At the ωB97M-V/SMD//B3LYP-D4 level, the aqueous oxidation of the Ge-H bond of Ge(SiH3)2F-H (a cluster model of SiGe) by HO2⁻ (3 further explicit waters, etchant at 1 mol/L, multistep oxidation) (remark: this method missed its lab check; probably too high, as this functional overestimates saddles with a long O-O bond; ωB97M-V's barriers for Ge and SiGe are far above those from measured etch rates) shows a gas-phase electronic term ΔE‡_gas of the Gibbs energy of activation at 25 °C of 115.8 kJ mol⁻¹, a continuum solvation contribution to ΔG‡ at 25 °C of 10.1 kJ mol⁻¹, a ΔZPVE term in ΔG‡ (25 °C) of -8.7 kJ mol⁻¹, a thermal enthalpy term in the activation free energy at 25 °C of -0.9 kJ mol⁻¹ and an activation entropy term −TΔS‡ at 25 °C of 1.3 kJ mol⁻¹.
According to ωB97M-V/SMD//B3LYP-D4, the aqueous cleavage of the Si-N bond of Si(NH2)3-NHSiH3 (a cluster model of silicon nitride) by NH2O⁻ (3 further explicit waters, etchant at 1 mol/L, associative path) (remark: this method missed its lab check; ωB97M-V's Si-N barriers are far below those from measured etch rates) has a gas-phase electronic term ΔE‡_gas of the Gibbs energy of activation at 25 °C of -18.0 kJ mol⁻¹, a continuum solvation contribution to ΔG‡ at 25 °C of 11.0 kJ mol⁻¹, a ΔZPVE term in ΔG‡ (25 °C) of 8.5 kJ mol⁻¹, a thermal enthalpy term in the activation free energy at 25 °C of -4.5 kJ mol⁻¹ and an activation entropy term −TΔS‡ at 25 °C of 63.0 kJ mol⁻¹.
According to ωB97M-V/SMD//B3LYP-D4, the aqueous Si(OH)2F-OSiH3 + OH⁻ reaction (Si–O cleavage, SiO2 cluster model) (1 further explicit water, etchant at 1 mol/L, associative path) (remark: this method missed its lab check; with so few waters the separated reactants lie too high, so the etchant seems too reactive) has a gas-phase electronic term ΔE‡_gas of the Gibbs energy of activation at 25 °C of 20.2 kJ mol⁻¹, a continuum solvation contribution to ΔG‡ at 25 °C of 24.6 kJ mol⁻¹, a ΔZPVE term in ΔG‡ (25 °C) of -2.8 kJ mol⁻¹, a thermal enthalpy term in the activation free energy at 25 °C of -3.8 kJ mol⁻¹ and an activation entropy term −TΔS‡ at 25 °C of 10.0 kJ mol⁻¹.
At the ωB97M-V/SMD//B3LYP-D4 level, HCl attack on a Si(OH)3-OSiH3 cluster representing SiO2 with Si–O bond rupture in aqueous medium (associative route in 1 M pre-associated etchant with 3 extra explicit solvent waters) (remark: this method missed its lab check) shows a gas-phase electronic term ΔE‡_gas of the Gibbs energy of activation at 25 °C of -44.2 kJ mol⁻¹, a continuum solvation contribution to ΔG‡ at 25 °C of 67.5 kJ mol⁻¹, a ΔZPVE term in ΔG‡ (25 °C) of 9.2 kJ mol⁻¹, a thermal enthalpy term in the activation free energy at 25 °C of 1.5 kJ mol⁻¹ and an activation entropy term −TΔS‡ at 25 °C of 51.2 kJ mol⁻¹.
According to ωB97M-V/SMD//B3LYP-D4, the aqueous cleavage of the Si-N bond of Si(NH2)2F-NHSiH3 (a cluster model of silicon nitride) by HF2⁻ (3 further explicit waters, etchant at 1 mol/L, associative path) (remark: this method missed its lab check; probably overstates the barrier, as another protonated group would leave first; another path, with a much lower barrier, may be taken instead; ωB97M-V's Si-N barriers are far below those from measured etch rates) has a gas-phase electronic term ΔE‡_gas of the Gibbs energy of activation at 25 °C of 21.1 kJ mol⁻¹, a continuum solvation contribution to ΔG‡ at 25 °C of 25.6 kJ mol⁻¹, a ΔZPVE term in ΔG‡ (25 °C) of -3.4 kJ mol⁻¹, a thermal enthalpy term in the activation free energy at 25 °C of -4.0 kJ mol⁻¹ and an activation entropy term −TΔS‡ at 25 °C of 13.3 kJ mol⁻¹.
At the ωB97M-V/SMD//B3LYP-D4 level, the aqueous cleavage of the Ge-Si bond of Ge(SiH3)(OH)2-SiH3 (a cluster model of SiGe) by water (helped by HF) (3 further explicit waters, etchant at 1 mol/L, direct path with no adduct) (remark: this method missed its lab check; ωB97M-V's barriers for Ge and SiGe are far above those from measured etch rates) shows a gas-phase electronic term ΔE‡_gas of the Gibbs energy of activation at 25 °C of 121.3 kJ mol⁻¹, a continuum solvation contribution to ΔG‡ at 25 °C of -14.2 kJ mol⁻¹, a ΔZPVE term in ΔG‡ (25 °C) of 0.7 kJ mol⁻¹, a thermal enthalpy term in the activation free energy at 25 °C of -3.1 kJ mol⁻¹ and an activation entropy term −TΔS‡ at 25 °C of 57.6 kJ mol⁻¹.
At the ωB97M-V/SMD//B3LYP-D4 level, the aqueous cleavage of the Si-H bond of Si(OSiH3)3-H (a cluster model of silicon's native oxide) by HO2⁻ (keeping its O-O bond) (1 M etchant, 3 more waters treated explicitly, associative channel) (remark: this method missed its lab check) shows a gas-phase electronic term ΔE‡_gas of the Gibbs energy of activation at 25 °C of 74.4 kJ mol⁻¹, a continuum solvation contribution to ΔG‡ at 25 °C of -10.5 kJ mol⁻¹, a ΔZPVE term in ΔG‡ (25 °C) of -13.1 kJ mol⁻¹, a thermal enthalpy term in the activation free energy at 25 °C of -1.3 kJ mol⁻¹ and an activation entropy term −TΔS‡ at 25 °C of 1.7 kJ mol⁻¹.
According to ωB97M-V/SMD//B3LYP-D4, Ge-O bond cleavage in Ge(OH)3-OH by HF in aqueous solution (1 M etchant, 3 more waters treated explicitly, associative channel) (remark: this method missed its lab check) has a gas-phase electronic term ΔE‡_gas of the Gibbs energy of activation at 25 °C of -35.4 kJ mol⁻¹, a continuum solvation contribution to ΔG‡ at 25 °C of 13.7 kJ mol⁻¹, a ΔZPVE term in ΔG‡ (25 °C) of 7.3 kJ mol⁻¹, a thermal enthalpy term in the activation free energy at 25 °C of -2.9 kJ mol⁻¹ and an activation entropy term −TΔS‡ at 25 °C of 56.0 kJ mol⁻¹.
According to ωB97M-V/SMD//B3LYP-D4, the aqueous cleavage of the Si-O bond of SiF3-OAs(OH)2 (a cluster model of arsenic-doped oxide) by F⁻ (3 further explicit waters, etchant at 1 mol/L, associative path) (remark: this method missed its lab check) has a gas-phase electronic term ΔE‡_gas of the Gibbs energy of activation at 25 °C of 114.9 kJ mol⁻¹, a continuum solvation contribution to ΔG‡ at 25 °C of -74.5 kJ mol⁻¹, a ΔZPVE term in ΔG‡ (25 °C) of -8.0 kJ mol⁻¹, a thermal enthalpy term in the activation free energy at 25 °C of -7.2 kJ mol⁻¹ and an activation entropy term −TΔS‡ at 25 °C of 14.7 kJ mol⁻¹.
At the ωB97M-V/SMD//B3LYP-D4 level, the reaction of H3PO4(aq) with the low-k SiOCH model cluster Si(OSiH3)3-CH3 that cleaves the Si–C bond (3 additional explicit water molecules, 1 M etchant, direct pathway without adduct formation) (remark: this method missed its lab check) shows a gas-phase electronic term ΔE‡_gas of the Gibbs energy of activation at 25 °C of 36.6 kJ mol⁻¹, a continuum solvation contribution to ΔG‡ at 25 °C of 88.9 kJ mol⁻¹, a ΔZPVE term in ΔG‡ (25 °C) of 2.3 kJ mol⁻¹, a thermal enthalpy term in the activation free energy at 25 °C of -6.5 kJ mol⁻¹ and an activation entropy term −TΔS‡ at 25 °C of 72.7 kJ mol⁻¹.
At the ωB97M-V/SMD//B3LYP-D4 level, the breaking of the Si-N bond by F⁻(aq) in silicon nitride modeled as the cluster Si(NHSiH3)(NH2)2-NHSiH3 (1 M etchant, 3 more waters treated explicitly, associative channel) (remark: this method missed its lab check; ωB97M-V's Si-N barriers are far below those from measured etch rates) shows a gas-phase electronic term ΔE‡_gas of the Gibbs energy of activation at 25 °C of -16.4 kJ mol⁻¹, a continuum solvation contribution to ΔG‡ at 25 °C of 25.7 kJ mol⁻¹, a ΔZPVE term in ΔG‡ (25 °C) of 9.6 kJ mol⁻¹, a thermal enthalpy term in the activation free energy at 25 °C of -4.3 kJ mol⁻¹ and an activation entropy term −TΔS‡ at 25 °C of 65.4 kJ mol⁻¹.
At the ωB97M-V/SMD//B3LYP-D4 level, the aqueous cleavage of the Ge-Si bond of GeH(GeH3)2-SiH3 (a cluster model of SiGe) by F⁻ (3 further explicit waters, etchant at 1 mol/L, direct path with no adduct) (remark: this method missed its lab check; ωB97M-V's barriers for Ge and SiGe are far above those from measured etch rates) shows a gas-phase electronic term ΔE‡_gas of the Gibbs energy of activation at 25 °C of 60.1 kJ mol⁻¹, a continuum solvation contribution to ΔG‡ at 25 °C of 67.7 kJ mol⁻¹, a ΔZPVE term in ΔG‡ (25 °C) of -9.0 kJ mol⁻¹, a thermal enthalpy term in the activation free energy at 25 °C of 0.5 kJ mol⁻¹ and an activation entropy term −TΔS‡ at 25 °C of 55.1 kJ mol⁻¹.
According to ωB97M-V/SMD//B3LYP-D4, the aqueous cleavage of the Si-Br bond of SiH2(SiH3)-Br (a cluster model of silicon after a halogen's etch) by water (3 further explicit waters, in pure water, associative path) (remark: this method missed its lab check; rough, as its top isn't a saddle) has a gas-phase electronic term ΔE‡_gas of the Gibbs energy of activation at 25 °C of -17.8 kJ mol⁻¹, a continuum solvation contribution to ΔG‡ at 25 °C of 0.8 kJ mol⁻¹, a ΔZPVE term in ΔG‡ (25 °C) of 3.1 kJ mol⁻¹, a thermal enthalpy term in the activation free energy at 25 °C of 2.9 kJ mol⁻¹ and an activation entropy term −TΔS‡ at 25 °C of 35.5 kJ mol⁻¹.
According to ωB97M-V/SMD//B3LYP-D4, the Si–Si bond-breaking reaction between OH⁻ and SiH2(OH)-Si(SiH3)2GeH3, a cluster model for SiGe, in water (1 M etchant, 3 more waters treated explicitly, associative channel) (remark: this method missed its lab check) has a gas-phase electronic term ΔE‡_gas of the Gibbs energy of activation at 25 °C of 35.0 kJ mol⁻¹, a continuum solvation contribution to ΔG‡ at 25 °C of 13.6 kJ mol⁻¹, a ΔZPVE term in ΔG‡ (25 °C) of -0.2 kJ mol⁻¹, a thermal enthalpy term in the activation free energy at 25 °C of -4.8 kJ mol⁻¹ and an activation entropy term −TΔS‡ at 25 °C of 11.7 kJ mol⁻¹.
At the ωB97M-V/SMD//B3LYP-D4 level, the breaking of the Si-N bond by F⁻(aq) in silicon nitride modeled as the cluster Si(OH)3-N(SiH3)2 (1 M etchant, 3 more waters treated explicitly, associative channel) (remark: this method missed its lab check; ωB97M-V's Si-N barriers are far below those from measured etch rates) shows a gas-phase electronic term ΔE‡_gas of the Gibbs energy of activation at 25 °C of -76.1 kJ mol⁻¹, a continuum solvation contribution to ΔG‡ at 25 °C of 78.5 kJ mol⁻¹, a ΔZPVE term in ΔG‡ (25 °C) of 9.7 kJ mol⁻¹, a thermal enthalpy term in the activation free energy at 25 °C of -9.1 kJ mol⁻¹ and an activation entropy term −TΔS‡ at 25 °C of 77.1 kJ mol⁻¹.
According to ωB97M-V/SMD//B3LYP-D4, the aqueous Si-Si bond oxidation reaction SiH2(OH)-SiF3 + H2O2 (cluster model of silicon) (3 additional explicit water molecules, 1 M etchant, stepwise oxidation) (remark: this method missed its lab check) has a gas-phase electronic term ΔE‡_gas of the Gibbs energy of activation at 25 °C of -38.6 kJ mol⁻¹, a continuum solvation contribution to ΔG‡ at 25 °C of 28.3 kJ mol⁻¹, a ΔZPVE term in ΔG‡ (25 °C) of 2.9 kJ mol⁻¹, a thermal enthalpy term in the activation free energy at 25 °C of -3.7 kJ mol⁻¹ and an activation entropy term −TΔS‡ at 25 °C of 61.6 kJ mol⁻¹.
According to ωB97M-V/SMD//B3LYP-D4, H3O⁺-mediated In–P bond hydrolysis in InCl2(H2O)–PH2 (InP cluster model) in aqueous solution (hydrolysis reaction, 3 additional explicit waters, etchant concentration 1 mol/L) (remark: this method missed its lab check; the metal has fewer neighbors than in many solids, so may react far more easily than its film; the metal may hold too few waters; ωB97M-V's barriers on metals are below measured ones) has a gas-phase electronic term ΔE‡_gas of the Gibbs energy of activation at 25 °C of 17.5 kJ mol⁻¹, a continuum solvation contribution to ΔG‡ at 25 °C of -4.0 kJ mol⁻¹, a ΔZPVE term in ΔG‡ (25 °C) of 2.6 kJ mol⁻¹, a thermal enthalpy term in the activation free energy at 25 °C of -5.5 kJ mol⁻¹ and an activation entropy term −TΔS‡ at 25 °C of 68.1 kJ mol⁻¹.
At the ωB97M-V/SMD//B3LYP-D4 level, the aqueous cleavage of the Si-O bond of Si(OH)3-OSiH3 (a cluster model of SiO2) by OH⁻ with N(CH3)4⁺ (3 further explicit waters, etchant at 1 mol/L, its parts already together, associative path) (remark: this method missed its lab check) shows a gas-phase electronic term ΔE‡_gas of the Gibbs energy of activation at 25 °C of 30.1 kJ mol⁻¹, a continuum solvation contribution to ΔG‡ at 25 °C of 17.0 kJ mol⁻¹, a ΔZPVE term in ΔG‡ (25 °C) of -0.5 kJ mol⁻¹, a thermal enthalpy term in the activation free energy at 25 °C of -3.4 kJ mol⁻¹ and an activation entropy term −TΔS‡ at 25 °C of 9.3 kJ mol⁻¹.
At the ωB97M-V/SMD//B3LYP-D4 level, Ge-H bond cleavage in Ge(GeH3)2(SiH3)-H (a cluster model of SiGe) by F⁻ in aqueous solution (3 additional explicit water molecules, 1 M etchant, direct pathway without adduct formation) (remark: this method missed its lab check; ωB97M-V's barriers for Ge and SiGe are far above those from measured etch rates) shows a gas-phase electronic term ΔE‡_gas of the Gibbs energy of activation at 25 °C of 65.3 kJ mol⁻¹, a continuum solvation contribution to ΔG‡ at 25 °C of 57.3 kJ mol⁻¹, a ΔZPVE term in ΔG‡ (25 °C) of -3.0 kJ mol⁻¹, a thermal enthalpy term in the activation free energy at 25 °C of -0.9 kJ mol⁻¹ and an activation entropy term −TΔS‡ at 25 °C of 57.8 kJ mol⁻¹.
At the ωB97M-V/SMD//B3LYP-D4 level, the aqueous cleavage of the Ge-O bond of Ge(GeH3)3-OH (a cluster model of germanium) by HF2⁻ (1 M etchant, 3 more waters treated explicitly, associative channel) (remark: this method missed its lab check) shows a gas-phase electronic term ΔE‡_gas of the Gibbs energy of activation at 25 °C of -43.3 kJ mol⁻¹, a continuum solvation contribution to ΔG‡ at 25 °C of 46.9 kJ mol⁻¹, a ΔZPVE term in ΔG‡ (25 °C) of -3.1 kJ mol⁻¹, a thermal enthalpy term in the activation free energy at 25 °C of 0.5 kJ mol⁻¹ and an activation entropy term −TΔS‡ at 25 °C of 54.2 kJ mol⁻¹.
According to ωB97M-V/SMD//B3LYP-D4, the aqueous Si-Si cleavage reaction between HF and the SiH2(OH)-Si(OH)3 cluster model of silicon (1 M etchant, 3 more waters treated explicitly, associative channel) (remark: this method missed its lab check) has a gas-phase electronic term ΔE‡_gas of the Gibbs energy of activation at 25 °C of 22.4 kJ mol⁻¹, a continuum solvation contribution to ΔG‡ at 25 °C of 64.3 kJ mol⁻¹, a ΔZPVE term in ΔG‡ (25 °C) of -4.0 kJ mol⁻¹, a thermal enthalpy term in the activation free energy at 25 °C of -5.6 kJ mol⁻¹ and an activation entropy term −TΔS‡ at 25 °C of 8.9 kJ mol⁻¹.
At the ωB97M-V/SMD//B3LYP-D4 level, the aqueous cleavage of the Si-O bond of Si(OSi(OH)3)(OH)2-OSi(OH)3 (a cluster model of SiO2) by HF with H3O⁺ (3 further explicit waters, etchant at 1 mol/L, its parts already together, associative path) (remark: this method missed its lab check) shows a gas-phase electronic term ΔE‡_gas of the Gibbs energy of activation at 25 °C of -91.3 kJ mol⁻¹, a continuum solvation contribution to ΔG‡ at 25 °C of 62.0 kJ mol⁻¹, a ΔZPVE term in ΔG‡ (25 °C) of 20.0 kJ mol⁻¹, a thermal enthalpy term in the activation free energy at 25 °C of -5.2 kJ mol⁻¹ and an activation entropy term −TΔS‡ at 25 °C of 68.8 kJ mol⁻¹.
At the ωB97M-V/SMD//B3LYP-D4 level, the aqueous cleavage of the Si-N bond of Si(OPO(OH)2)(OH)2-NHSiH3 (a cluster model of nitride in phosphoric acid) by H3PO4 (3 further explicit waters, etchant at 1 mol/L, associative path) (remark: this method missed its lab check; ωB97M-V's Si-N barriers are far below those from measured etch rates) shows a gas-phase electronic term ΔE‡_gas of the Gibbs energy of activation at 25 °C of 97.4 kJ mol⁻¹, a continuum solvation contribution to ΔG‡ at 25 °C of -61.5 kJ mol⁻¹, a ΔZPVE term in ΔG‡ (25 °C) of -4.1 kJ mol⁻¹, a thermal enthalpy term in the activation free energy at 25 °C of -1.9 kJ mol⁻¹ and an activation entropy term −TΔS‡ at 25 °C of 3.0 kJ mol⁻¹.
At the ωB97M-V/SMD//B3LYP-D4 level, neutral aqueous hydrolysis of Ge(SiH3)3–SiH3 (a cluster mimicking SiGe) at the Ge–Si bond (microsolvated by 3 additional waters, in pure water, direct adduct-free channel) (remark: this method missed its lab check; ωB97M-V's barriers for Ge and SiGe are far above those from measured etch rates) shows a gas-phase electronic term ΔE‡_gas of the Gibbs energy of activation at 25 °C of 261.0 kJ mol⁻¹, a continuum solvation contribution to ΔG‡ at 25 °C of -87.8 kJ mol⁻¹, a ΔZPVE term in ΔG‡ (25 °C) of -3.5 kJ mol⁻¹, a thermal enthalpy term in the activation free energy at 25 °C of 3.4 kJ mol⁻¹ and an activation entropy term −TΔS‡ at 25 °C of 37.7 kJ mol⁻¹.
According to ωB97M-V/SMD//B3LYP-D4, the aqueous cleavage of the Sn-O bond of Sn(OH)3-OSn(OH)2CH3 (a cluster model of a tin-oxo resist) by HF with H3O⁺ (3 additional explicit water molecules, 1 M preassociated etchant, incoming ligand binds to the metal first) (remark: this method missed its lab check; the metal has fewer neighbors than in many solids, so may react far more easily than its film; the metal may hold too few waters; ωB97M-V's barriers on metals are below measured ones; forms with a further bridge, which can be much lower, were left out) has a gas-phase electronic term ΔE‡_gas of the Gibbs energy of activation at 25 °C of -30.0 kJ mol⁻¹, a continuum solvation contribution to ΔG‡ at 25 °C of 72.3 kJ mol⁻¹, a ΔZPVE term in ΔG‡ (25 °C) of 1.9 kJ mol⁻¹, a thermal enthalpy term in the activation free energy at 25 °C of -1.8 kJ mol⁻¹ and an activation entropy term −TΔS‡ at 25 °C of 3.2 kJ mol⁻¹.
At the ωB97M-V/SMD//B3LYP-D4 level, the aqueous cleavage of the Si-O bond of Si(CH3)(OH)2-OSiH3 (a cluster model of a low-k organosilicate) by water (helped by NH3) (3 further explicit waters, etchant at 1 mol/L, associative path) (remark: this method missed its lab check) shows a gas-phase electronic term ΔE‡_gas of the Gibbs energy of activation at 25 °C of -8.3 kJ mol⁻¹, a continuum solvation contribution to ΔG‡ at 25 °C of 3.4 kJ mol⁻¹, a ΔZPVE term in ΔG‡ (25 °C) of 15.8 kJ mol⁻¹, a thermal enthalpy term in the activation free energy at 25 °C of -4.3 kJ mol⁻¹ and an activation entropy term −TΔS‡ at 25 °C of 63.2 kJ mol⁻¹.
At the ωB97M-V/SMD//B3LYP-D4 level, H2SO5-induced Si–C bond oxidation in aqueous medium for a cluster mimicking low-k SiOC:H (Si(OH)3-CH3) (1 mol dm⁻³ preassociated etchant, 3 further water molecules treated explicitly, oxidation in more than one elementary step) (remark: this method missed its lab check; probably too high, as this functional overestimates saddles with a long O-O bond) shows a gas-phase electronic term ΔE‡_gas of the Gibbs energy of activation at 25 °C of 117.9 kJ mol⁻¹, a continuum solvation contribution to ΔG‡ at 25 °C of -21.0 kJ mol⁻¹, a ΔZPVE term in ΔG‡ (25 °C) of 7.1 kJ mol⁻¹, a thermal enthalpy term in the activation free energy at 25 °C of -4.9 kJ mol⁻¹ and an activation entropy term −TΔS‡ at 25 °C of 62.9 kJ mol⁻¹.
At the ωB97M-V/SMD//B3LYP-D4 level, HF attack on a Si(OH)2F-OSiH3 cluster representing SiO2 with Si–O bond rupture in aqueous medium (no further explicit waters, etchant at 1 mol/L, associative path) (remark: this method missed its lab check) shows a gas-phase electronic term ΔE‡_gas of the Gibbs energy of activation at 25 °C of 54.1 kJ mol⁻¹, a continuum solvation contribution to ΔG‡ at 25 °C of 3.2 kJ mol⁻¹, a ΔZPVE term in ΔG‡ (25 °C) of 3.7 kJ mol⁻¹, a thermal enthalpy term in the activation free energy at 25 °C of -4.7 kJ mol⁻¹ and an activation entropy term −TΔS‡ at 25 °C of 38.1 kJ mol⁻¹.
At the ωB97M-V/SMD//B3LYP-D4 level, the Si–H bond-breaking reaction of the model silicon cluster Si(SiH3)2(OH)-H with water in the aqueous phase (associative reaction in pure water with 3 more waters included explicitly) (remark: this method missed its lab check) shows a gas-phase electronic term ΔE‡_gas of the Gibbs energy of activation at 25 °C of 83.1 kJ mol⁻¹, a continuum solvation contribution to ΔG‡ at 25 °C of -21.9 kJ mol⁻¹, a ΔZPVE term in ΔG‡ (25 °C) of -6.5 kJ mol⁻¹, a thermal enthalpy term in the activation free energy at 25 °C of -1.9 kJ mol⁻¹ and an activation entropy term −TΔS‡ at 25 °C of 46.8 kJ mol⁻¹.
According to ωB97M-V/SMD//B3LYP-D4, the Si–N scission of a water-solvated silicon nitride cluster (Si(NH2)2(OH)-NHSiH3) by HF in combination with the H3O⁺ cation (associative route in 1 M pre-associated etchant with 3 extra explicit solvent waters) (remark: this method missed its lab check; probably overstates the barrier, as another protonated group would leave first; ωB97M-V's Si-N barriers are far below those from measured etch rates) has a gas-phase electronic term ΔE‡_gas of the Gibbs energy of activation at 25 °C of 43.9 kJ mol⁻¹, a continuum solvation contribution to ΔG‡ at 25 °C of -5.0 kJ mol⁻¹, a ΔZPVE term in ΔG‡ (25 °C) of -10.2 kJ mol⁻¹, a thermal enthalpy term in the activation free energy at 25 °C of -4.4 kJ mol⁻¹ and an activation entropy term −TΔS‡ at 25 °C of 9.3 kJ mol⁻¹.
At the ωB97M-V/SMD//B3LYP-D4 level, the aqueous cleavage of the Si-P bond of SiH2(OH)-PH2 (a cluster model of phosphorus-doped silicon) by OH⁻ (1 M etchant, 3 more waters treated explicitly, associative channel) (remark: this method missed its lab check) shows a gas-phase electronic term ΔE‡_gas of the Gibbs energy of activation at 25 °C of 44.6 kJ mol⁻¹, a continuum solvation contribution to ΔG‡ at 25 °C of 9.7 kJ mol⁻¹, a ΔZPVE term in ΔG‡ (25 °C) of -4.6 kJ mol⁻¹, a thermal enthalpy term in the activation free energy at 25 °C of -4.2 kJ mol⁻¹ and an activation entropy term −TΔS‡ at 25 °C of 11.1 kJ mol⁻¹.
At the ωB97M-V/SMD//B3LYP-D4 level, the aqueous Ge(GeH3)2(OH)-SiH3 + OH⁻ reaction (Ge–Si cleavage, SiGe cluster model) (1 M etchant, 3 more waters treated explicitly, associative channel) (remark: this method missed its lab check; ωB97M-V's barriers for Ge and SiGe are far above those from measured etch rates) shows a gas-phase electronic term ΔE‡_gas of the Gibbs energy of activation at 25 °C of -34.2 kJ mol⁻¹, a continuum solvation contribution to ΔG‡ at 25 °C of 71.5 kJ mol⁻¹, a ΔZPVE term in ΔG‡ (25 °C) of -3.0 kJ mol⁻¹, a thermal enthalpy term in the activation free energy at 25 °C of -0.7 kJ mol⁻¹ and an activation entropy term −TΔS‡ at 25 °C of 54.4 kJ mol⁻¹.